Calculated properties

According to DFT (r2SCAN), CeRu₄As₁₂ [Im3̄] has a principal EFG component Vzz at the Ce site of 0.00 ×10²¹ V/m², a principal EFG component Vzz at the Ru site of 6.18 ×10²¹ V/m², an EFG asymmetry parameter η at the Ru site of 0.00, a magnitude of CQ(Ru) of 68.8 MHz, a maximum ruthenium nuclear quadrupole resonance (NQR) frequency of 20.6 MHz and a principal EFG component Vzz at the As site of -14.4 ×10²¹ V/m².

At the DFT (r2SCAN) level, RbZn₂(HPO₄)(PO₄) [P1̄] shows an incompressibility of 43 GPa.